An O atom (neighbours Ga at 1.85 Å (which has 4 O), In at 2.08 Å (6 O), In at 2.16 Å (6 O)) in amorphous oxide of In and Ga in the atomic ratio 3:1 (pristine structure from quench run 6, 1 eV line broadening, absolute energy scale set by the measured peak of ZnO) was studied in LAK with a full core hole on r2SCAN geometries (remark: such values missed their lab check; a learned potential made the glass), where its O K-edge absorption onset at a cross section of 0.25 Mb equals 531.97 eV, its centre of gravity of the oxygen K-edge X-ray absorption spectrum over 528–548 eV equals 538.40 eV, its E_peak (O K-edge XAS, peak 1 of 2) equals 533.7 eV and its O K-edge photoabsorption peak location (no. 2 of 2) equals 537.7 eV. Within rev-vdW-DF2, solid Os(tfac)2(CO)2 (molecular crystal, SG P-1, 2 f.u./primitive cell, hypothetical packing from the Ru analog, disordered structure modeled as ordered) (remark: this method missed its lab check on differences between like compounds) is found to have a zero-point energy change on sublimation of -2.7 kJ mol⁻¹. Within LAK on r2SCAN geometries, an O atom (bonded to 2 In and 1 Zn at 1.92 to 2.09 Å) in amorphous In-Zn oxide (In:Zn = 2:1) (defect-free, quenched sample 4) (remark: such values missed their lab check; a learned potential made the glass) is found to have a ¹⁷O QCC (C_Q) of 4.95 MHz. A rhodium-on-zinc substitution in sphalerite (ZnS) was studied in r2SCAN with HSE06 band edges, where its zero-phonon line (ZPL) for hole capture at q = -1 equals 2.39 eV, its Franck-Condon shift d_FC for capture of a hole by a center of charge -1 equals 0.42 eV, its average vibrational quantum for hole capture by a center of charge -1 equals 25 meV, its lower limit on the Huang–Rhys factor for hole capture by a center of charge -1 equals 16.9, its classical energy barrier for hole capture by multiphonon emission at charge -1 equals 2.34 eV and its PL band width W(300 K) for hole capture by the -1 state equals 0.36 eV. GaN:Mg,Mo (12.5 and 4.17 cat%, respectively), layered hexagonal structure with the layers fixed flat (unstressed, disorder represented by a single Ga40Mg6Mo2N48 quasirandom cell) was studied in r2SCAN+rVV10, where its ECN of Ga equals 3.7, its average bond length l_av of Ga equals 1.956 Å, its ECN of Mg equals 4.1, its average bond length l_av of Mg equals 2.071 Å, its ECN of Mo equals 3.8 and its average bond length l_av of Mo equals 1.890 Å. The reaction O-H* + O-SiHCl2* → (O)2SiHCl* + HCl (later ligand exchange; following O-H* + SiHCl3 → O-SiHCl2* + HCl; the grafted Si is bonded to one O of the surface) on a-InGaZnO4 surface, OH coverage 6.9 nm⁻² (surface supercell of 1.16 nm²) was studied in transition-state theory on ωB97M-V//r2SCAN+rVV10 (remark: r2SCAN+rVV10 missed its lab check on barriers; may be largely strain; one patch of a glass that a learned potential made), where its log10 of the rate constant in s⁻¹ at 100 °C equals 3.3, its log10 of the rate constant in s⁻¹ at 200 °C equals 5.1, its log10 of the rate constant in s⁻¹ at 300 °C equals 6.2 and its log10 of the rate constant in s⁻¹ at 400 °C equals 7.0. Within DD-PBE0 on HSE06 geometries, Ca on Zr's site next to Cl on O's site in monoclinic ZrO2 in P21/c (charge -2, spin 1/2, on the O site with 3 Zr at a mean 2.09 Å, about C1 symmetry) is found to have a spin population summed over all Ca atoms of 0.00 electrons, a spin population summed over all Cl atoms of 0.01 electrons, a spin population summed over all O atoms of 0.28 electrons and a spin population summed over all Zr atoms of 0.70 electrons. The ligand transfer F* + SiCl(CH3)3 → Cl* + SiF(CH3)3, which hands Cl to a top Ga atom (originally bonded to 3 F and 2 O) on fluorinated β-Ga2O3(010), θ(F) = 11.6 nm⁻² (cell area 1.37 nm²) was studied in r2SCAN+rVV10 (remark: this method missed its lab check on barriers; a more strongly bound state lies off this path; the surface is metastable, as it has a lower form), where its E_a,overall (largest rise from any state to a later one, incl. desorption) equals 0.95 eV. NaCl-type AlN with 4.17% Ca and 4.17% Ge substitution on the cation sublattice (unstressed, disorder represented by a single Al44Ca2Ge2N48 quasirandom cell) was studied in r2SCAN+rVV10, where its ECN of N equals 5.9 and its average bond length l_av of N equals 2.032 Å. Within HSE06, a complex of a fluorine-on-oxygen substitution and a nitrogen-on-oxygen substitution in zircon-type ZrSiO4 (charge state -1, total spin 1/2, point group approx. Cs) (remark: this charge is never the stable one) is found to have a spin population summed over all F atoms of 0.04 electrons, a spin population summed over all N atoms of 0.00 electrons, a spin population summed over all O atoms of 0.18 electrons, a spin population summed over all Si atoms of 0.02 electrons and a spin population summed over all Zr atoms of 0.76 electrons. Within ωB97M-V/SMD//B3LYP-D4 with 12 explicit outer waters, the reaction [VO(NH3)(H2O)4]²⁺ ⇌ [VO(NH3)(OH)(H2O)3]⁺ + H⁺ in aqueous solution (remark: this method missed its lab check; the method's mean absolute error on like measurements is 1.6 log units) is found to have a negative base-10 logarithm of the acid dissociation constant at 25 °C of 5.2 and a Δ_rG⦵(25 °C) of 29.5 kJ mol⁻¹. MoS2 in P63/mmc, #194 (2H phase, sheared along [1-100] on (0001), remaining stresses zero) was studied in r2SCAN+rVV10, where its gap between the layers (at 5.2% shear strain) equals 3.159 Å, its gap between the layers (at 5.7% shear strain) equals 3.163 Å, its gap between the layers (at 6.1% shear strain) equals 3.174 Å and its gap between the layers (at 7% shear strain) equals 3.195 Å.